1. hydroxylated monoclinic HfO2(-111), with 2.3 terminal OH and 2.3 bridging OH per nm², surface Hf atom (bonded to 7 O; 1.9 Å below the adsorbate-free surface's top heavy atom) beside reacted ClF3 (split into ClF2 (on Hf) and F (on Hf)), coverage 0.76 per nm²: r2SCAN ΔSCF on r2SCAN+rVV10 geometries (remark: its lab check passed, but had no case like this; its calibration, in a metal, may not carry over; other products may be lower; less sure for a transition metal in a compound) Hf 4f7/2 core-electron binding energy (CEBE) from the adsorbate-free substrate's vacuum level on a scale anchored to one measured line 21.48 eV
2. a-SiO2 (4.1 OH/nm²), Hf atom (in a molecule with no bond to the surface; bonded to 3 N and 5 C) of intact adsorbed HfCp(NMe2)3, coverage 0.69 per nm²: r2SCAN ΔSCF on r2SCAN+rVV10 geometries (remark: its lab check passed, but had no case like this; one small patch, and a learned potential made the glass; the surface is metastable, as it has a lower form; its calibration, in a metal, may not carry over; at best metastable, as a reacted form is lower; less sure for a transition metal in a compound) Hf 4f7/2 core-electron binding energy (CEBE) from the adsorbate-free substrate's vacuum level on a scale anchored to one measured line 21.34 eV